Computed values

Crystal & Symmetry & Method & Energy relative to the most stable decomposition products [meV per atom] & D(E_F) [per eV per atom] \\
\hline
TlSe & I4/mmm & r²SCAN & 40 & 0.37 \\